{"formula": "CaCl2(010) on a GaAs(100) substrate", "xc": "r²SCAN+rVV10", "ideal work of separation (W_sep) [J/m2]": 0.366, "minimum distance across the interface d_min [angstrom]": 2.55, "interface dipole barrier [eV]": 0.555}
{"formula": "Mg(0001) in contact with YF3(010)", "xc": "r²SCAN+rVV10", "interlayer distance at the interface [angstrom]": 2.21}
{"formula": "AcOCl(001)/InP(100) interface", "xc": "r²SCAN+rVV10 with HSE06 band edges", "valence band offset ΔE_v (positive if lower in InP) [eV]": -2.67, "conduction band offset ΔE_c (positive if lower in InP) [eV]": 1.64}
{"formula": "Fm-3m TaN(100) on R-3m LaCuO2(01-12)", "xc": "r²SCAN+rVV10", "minimum distance across the interface d_min [angstrom]": 2.06, "interface dipole barrier [eV]": 0.642}
{"formula": "Ti2N(210) on a SrS2(112) substrate", "xc": "r²SCAN+rVV10", "minimum distance across the interface d_min [angstrom]": 2.34, "interface dipole barrier [eV]": 1.11}
{"formula": "Pd(111) on a Cu2GeTe3(101) substrate", "xc": "r²SCAN+rVV10", "ideal work of separation (W_sep) [J/m2]": 2.25, "minimum distance across the interface d_min [angstrom]": 2.36, "ΔΦ (Pd relative to Cu2GeTe3) [eV]": 0.723}
{"formula": "cubic ordered Ba0.5Sr0.5Pb3", "sg": "#225", "xc": "DFT-r2SCAN", "magnetic moment per atom [μB/atom]": 0.00}
{"formula": "TiSi2(001) (Fddd) on a SrPd2(111) substrate", "xc": "r²SCAN+rVV10", "ideal work of separation (W_sep) [J/m2]": 2.31, "minimum distance across the interface d_min [angstrom]": 2.42, "ΔΦ (TiSi2 relative to SrPd2) [eV]": 0.716}